Task: estimate the r2SCAN+rVV10 result for wurtzite Al<sub>0.67</sub>Sc<sub>0.33</sub>N doped with Be on 6.25% of cation sites and charge-compensated by vacancies on 2.08% of the N sites (zero stress, one Al<sub>29</sub>Sc<sub>16</sub>Be<sub>3</sub>N<sub>47</sub> special quasirandom structure (SQS), single-domain).
Answer: clamped-ion piezoelectric constant e33 -0.49 C/m², internal-strain part of the piezoelectric constant e33 3.06 C/m² and clamped-ion elastic constant C33 360 GPa

Q: What does r2SCAN-D4//ωB97X-D3(BJ) give for the gas-phase dissociative ionization e⁻ + RuO2I2 → RuOI2 + O⁺ + 2 e⁻ (remark: not checked against measurements; a ground state's spin is unsure)?
A: The thermochemical threshold energy at 0 K is 18.23 eV.